First-principles data

Compound, Symmetry, Method, Result
LaRh2B2N, I4/mmm, DFT-PBEsol, formation energy -1.02 eV per atom
orthorhombic MgZn2O3, Pmn21, PET-MAD-S 1.6 (machine-learned potential), volume 11.8 Å³ per atom
Co4Nb3V, I4/mmm, DFT-HSE06, formation energy 0.31 eV per atom
monoclinic RbLiCd3O4, Cm, evGW0@r2SCAN, calculated smallest direct gap 1.992 eV